crystal; space group; case; theory; remark; result
B3 beryllium sulfide; -; +2% uniaxial strain along [001]; DFT (r2SCAN); -; "energy relative to the unstrained cell 2.262 meV/atom; uniaxial stress, positive in tension 2.605 GPa"
ordered Ge0.125Si0.875; P-4m2, #115; -1.5% uniaxial strain along [001]; DFT (r2SCAN); -; "energy relative to the unstrained cell 1.896 meV/atom; uniaxial stress, positive in tension -1.935 GPa"
Sb4Se3; R-3m, #166; +2% uniaxial strain along [1-100]; DFT-LDA; -; "energy relative to the unstrained cell 2.025 meV/atom; uniaxial stress, positive in tension 1.224 GPa"
Li7TaO6; R3; -2.25% biaxial strain in the (11-20) plane; SevenNet-0 (machine-learned potential); -; "energy relative to the unstrained cell 4.829 meV/atom; mean in-plane stress, positive in tension -3.593 GPa"
SrMg2N2; P-3m1, #164; -1.5% uniaxial strain along [1-100]; PET-OMat-S (machine-learned potential); -; "energy relative to the unstrained cell 1.773 meV/atom; uniaxial stress, positive in tension -2.557 GPa"
AuIrS2; R-3m; +2% uniaxial strain along [0001], other dimensions held; DFT (PBEsol); -; "energy relative to the unstrained cell 7.522 meV/atom; uniaxial stress, positive in tension 6.315 GPa"
magnesium boron nitride; P4/mmm, #123; +2.4% uniaxial strain along [001], other dimensions held; DFT (PBEsol); -; "energy relative to the unstrained cell 4.823 meV/atom; uniaxial stress, positive in tension 6.094 GPa"
Al6P5As; C222, #21; +2.4% uniaxial strain along [010]; DFT (PBEsol); -; "energy relative to the unstrained cell 3.081 meV/atom; uniaxial stress, positive in tension 2.047 GPa"
Al3NPAs; Imm2, #44; -2% biaxial strain in the (001) plane; DFT (r2SCAN); -; "energy relative to the unstrained cell 7.256 meV/atom; mean in-plane stress, positive in tension -3.441 GPa"
SnSiO4; I-4; -3.6% uniaxial strain along [100]; DFT (PBEsol); -; "energy relative to the unstrained cell 2.670 meV/atom; uniaxial stress, positive in tension -1.178 GPa"
Ba2CuO2F; R-3m, #166; +1% biaxial strain in the (0001) plane; DFT (r2SCAN); -; "energy relative to the unstrained cell 0.897 meV/atom; mean in-plane stress, positive in tension 0.658 GPa"
Mo2CrS2Se4; P3m1, #156; -3% biaxial strain in the (0001) plane, other dimensions held; rVV10; "not the ground state; doubtful"; "energy relative to the unstrained cell 24.77 meV/atom; mean in-plane stress, positive in tension -6.995 GPa"
TlScF6; R-3, #148; +2.4% uniaxial strain along [0001]; DFT (r2SCAN); -; "energy relative to the unstrained cell 0.888 meV/atom; uniaxial stress, positive in tension 0.838 GPa"
AgCuMgSnTe4; I-4, #82; +1% uniaxial strain along [001]; DFT-LDA; -; "energy relative to the unstrained cell 0.375 meV/atom; uniaxial stress, positive in tension 0.310 GPa"
AgAlSiSe4; I-4; +1% uniaxial strain along [001]; MS-B86bl; -; "energy relative to the unstrained cell 0.205 meV/atom; uniaxial stress, positive in tension 0.281 GPa"
Pb2GeSn; P3m1; -1.6% biaxial strain in the (0001) plane; DFT (r2SCAN); doubtful; energy relative to the unstrained cell 4.334 meV/atom
InAlP2; I-42d; -3% biaxial strain in the (001) plane; LAK; -; "energy relative to the unstrained cell 16.70 meV/atom; mean in-plane stress, positive in tension -3.806 GPa"
ordered Ba2Si0.5Ge0.5S2Se2; Pm, #6; -0.75% uniaxial strain along [010]; r2SCAN+D3(BJ)-ATM; -; "energy relative to the unstrained cell 0.307 meV/atom; uniaxial stress, positive in tension -0.462 GPa"
TiSnS4; P3m1, #156; -3% biaxial strain in the (0001) plane, other dimensions held; DFT-LDA; -; "energy relative to the unstrained cell 21.87 meV/atom; mean in-plane stress, positive in tension -6.039 GPa"
MgHfN2; R-3m; -1% uniaxial strain along [0001]; DFT (r2SCAN); -; "energy relative to the unstrained cell 1.379 meV/atom; uniaxial stress, positive in tension -3.788 GPa"
BeMgZn2S4; P-42m, #111; -1.5% biaxial strain in the (100) plane, other dimensions held; DFT (PBEsol); -; "energy relative to the unstrained cell 4.461 meV/atom; mean in-plane stress, positive in tension -2.641 GPa"
L12 TiPt3; Pm-3m, #221; +2% uniaxial strain along [111], other dimensions held; EAM (force field); -; "energy relative to the unstrained cell 5.225 meV/atom; uniaxial stress, positive in tension 5.077 GPa"
CuAu-ordered copper indium sulfide; -; +2% biaxial strain in the (100) plane; DFT (r2SCAN); -; "energy relative to the unstrained cell 6.793 meV/atom; mean in-plane stress, positive in tension 2.531 GPa"
Sr3PdAs4; Immm, #71; +1.2% biaxial strain in the (001) plane; HSE12s; -; "energy relative to the unstrained cell 2.367 meV/atom; mean in-plane stress, positive in tension 1.146 GPa"